Computed values

SevenNet-l3i5+D3(BJ) (machine-learned potential) run on CGa₄Cl₆O in R3m, rhombohedral finished: wavenumber of the lowest-lying optical phonon at the Brillouin zone centre (negative if imaginary) = -74.07 cm⁻¹
r2SCAN run on pyrochlore In₂Ge₂O₇, +1.5% biaxial strain parallel to (111), zero out-of-plane strain (remark: doubtful) finished: directional harmonic mean hole mass ⟨1/m_h*⟩⁻¹ = 1.915 mₑ